Crystal, Space group, Theory, Remark, net spin moment [μ_B/atom]
LiBF4, #82, PBE0, -, 0.00
K2PdCl6, #225, PBE, -, 0.00
NiFeBr2Cl2, #74, r²SCAN+U, -, 0.00
rhombohedral BiAlO3, #161, rev-vdW-DF2, -, 0.00
La2Pt2Sb, P4/mbm, PBE, -, 0.00
Co2BeAl2, #139, PBE, -, 0.02
Hg4CdO5, #5, HSE06+D3, -, 0.00
MnRh3S6, #4, r²SCAN+rVV10, the magnetic order is undecided, 0.00
Cr5O12, #42, r²SCAN+rVV10, -, 0.00
CaOs3P3, #69, r²SCAN+rVV10, -, 0.00
Na4MoO5, F-43m, r2SCAN, -, 0.00
La2In3Sn3, #47, PBE, -, 0.00
KCdAu3(CN)6, #149, r²SCANh, -, 0.00
Tc2Al3, #164, r2SCAN, -, 0.00
Tl4PbSe3, #140, r2SCAN, -, 0.00
RbGdMnF6, #147, PBE, -, 0.00
HfCuSiAs, #129, r2SCAN, -, 0.00
BaCo4S4, #65, r2SCAN, the magnetic order is undecided, 0.00
Li2FeO4, #148, r²SCAN+U, the magnetic order is undecided, 0.29
La4C2Cl5, Immm, r²SCAN+rVV10, -, 0.00
Tl2PbOF2, #129, r²SCAN+rVV10, -, 0.00
Mo3NiB3, Cmcm, r2SCAN, -, 0.00
Ni2BeSi2, #164, PBEsol, -, 0.00
Nd2AlO3N, #107, r2SCAN, 4f moments left out, 0.00
CaGa2Se4, #66, r²SCAN+rVV10, -, 0.00
Cs2RbBiF6, #225, r2SCAN, -, 0.00
KLaTc2O6, #148, r²SCAN+rVV10, -, 0.00
MgZn2P2, #164, LAK, -, 0.00
Li2Fe3VO8, Amm2, HSE06, -, 0.00
anti-CdI2-type Ti2O, -, r²SCAN+rVV10, -, 0.00
ZrNi2, #227, PBE, -, 0.00
FeTc3O12, R-3c, r2SCAN, -, 0.00